DFT results

| Crystal | System | Method | Remark | Additional specific resistance due to the solute [fΩ m²] | RA [fΩ m²] | Mean probability of electron backscattering at the interface [%] | Area-normalized Landauer conductance [×10¹⁵ S/m²] |
|---|---|---|---|---|---|---|---|
| Ni segregated to the Σ3 (111)[1$\bar{1}$0] symmetric tilt GB in body-centred cubic Mo | sitting substitutionally on Mo positions, solute excess counted as 1.45 solute atoms per nm² | LAK + Landauer transport | the same calculation in r2SCAN missed its lab check on pure metals' clean boundaries; may not be converged | 0.002 | 0.806 | 48.4 | 0.5998 |